tetragonal BaMg2AuSi (I4mm), (100) face, 9.1 Å film | rMS-RPBEl | D(E) averaged from about 0.2 eV below to about 0.2 eV above EF 0.467 states/eV per atom
rhombohedral Au2In2SnBi (R3m), (11-20) face, 6.9 Å film | DFT-PBEsol (remark: doubtful) | D(E) averaged from about 0.2 eV below to about 0.2 eV above EF 0.508 states/eV per atom
orthorhombic Mg4La2PtCu (Amm2), (010) face, 4.3 Å film | DFT-HSE06 | D(E) averaged from about 0.2 eV below to about 0.2 eV above EF 0.472 states/eV per atom
tetragonal HfNiSi2 (P4/nmm) | DFT-r2SCAN | D(E) averaged from about 0.2 eV below to about 0.2 eV above EF 0.556 states/eV per atom
Ni2AuIn4, (10-11) surface slab, about 7 Å thick (on the ordered crystal's own axes) | WC | D(E) averaged from about 0.2 eV below to about 0.2 eV above EF 0.589 states/eV per atom
monoclinic CrPd2Au6 (C2/m), (100) face, 11.5 Å film | DFT-r2SCAN (remark: not the ground state) | D(E) averaged from about 0.2 eV below to about 0.2 eV above EF 0.419 states/eV per atom | electron spin polarization in an energy window around EF 31.97 % | highest spin magnetic moment among all atomic sites 3.774 μB
tetragonal ordered MgIn0.8Al0.2 (P4/mmm), (110) face, 9.0 Å film | DFT (LDA) | D(E) averaged from about 0.2 eV below to about 0.2 eV above EF 0.432 states/eV per atom
tetragonal YPt2GaGe (P4/nmm), (100) face, 4.1 Å film | r2SCAN+SOC | D(E) averaged from about 0.2 eV below to about 0.2 eV above EF 0.506 states/eV per atom